Computed values

With DFT-r2SCAN, we obtain for Al8 Hf3 Sc1 (space group Cm, no. 8) a lattice constant a of 9.131 Å, a lattice constant b of 15.82 Å and a lattice constant c of 9.136 Å. Calculations on copper on the manganese site in Mn1 Mo1 V2 (space group P4/mmm, no. 123) (substituted fraction x = 1/8) with DFT-r2SCAN yield a lattice constant a of 4.190 Å, a lattice constant c of 2.980 Å, a mean distance from the doped site to its 8 nearest neighbours of 2.634 Å and a change in volume per atom of 0.414 %.